DFT results

NbCr2C2 (R-3m) by GGA-PBEsol -> softest optical mode frequency at q = 0 (negative if unstable) 147.8 cm^-1
RbLiGa2S4 (No. 82), +3% biaxial strain in the (100) plane by PET-OMAD-S (machine-learned potential) -> softest optical mode frequency at q = 0 (negative if unstable) 20.98 cm^-1
Cs2SrCd2S4 (C2/m), on the lattice of Cs2SrZn2S4 by r²SCAN -> softest optical mode frequency at q = 0 (negative if unstable) 50.25 cm^-1, relative permittivity εr (electronic contribution, averaged over directions) 4.344, mean long-wavelength refractive index 2.084
ScTaN2O (No. 46) by MACE-MPA-0 (machine-learned potential) (remark: doubtful) -> softest optical mode frequency at q = 0 (negative if unstable) -124.1 cm^-1
MgBe2ZnS4 (No. 111), +2% biaxial strain in the (001) plane by r²SCAN -> softest optical mode frequency at q = 0 (negative if unstable) 118.5 cm^-1
ordered GaTe0.75Se0.25 (No. 156), +0.75% shear strain between [0001] and [11-20] by HSE06+D3 -> softest optical mode frequency at q = 0 (negative if unstable) 15.96 cm^-1
epsilon-dititanium nitride, +0.75% uniaxial strain along [110] by GGA-PBEsol -> softest optical mode frequency at q = 0 (negative if unstable) 78.04 cm^-1
Sr2RuZnO6 (No. 87) by GGA-PBEsol -> softest optical mode frequency at q = 0 (negative if unstable) 36.59 cm^-1
ordered Al0.5Ga0.5F3 (No. 148) by GGA-PBEsol -> softest optical mode frequency at q = 0 (negative if unstable) 119.6 cm^-1, relative permittivity εr (electronic contribution, averaged over directions) 2.163, mean long-wavelength refractive index 1.471, double refraction (ne − no) 0.004
GeSi4C4Sn (I-4), +0.75% uniaxial strain along [001] by r²SCAN -> softest optical mode frequency at q = 0 (negative if unstable) 178.3 cm^-1, direction-averaged lattice contribution to the thermal conductivity at 300 K 76.49 W/mK, phonon thermal conductivity κph in the plane normal to c at 300 K 76.85 W/mK, c-axis κ_lat at 300 K 75.75 W/mK, Tr(κL)/3 at 300 K with zero isotopic mass variance 85.59 W/mK
Be5Ti (P6/mmm) by optPBE-vdW -> softest optical mode frequency at q = 0 (negative if unstable) 275.6 cm^-1
AuInTe2 (I-42d), on the lattice of AgInTe2 by PET-OMat-S (machine-learned potential) -> softest optical mode frequency at q = 0 (negative if unstable) 13.38 cm^-1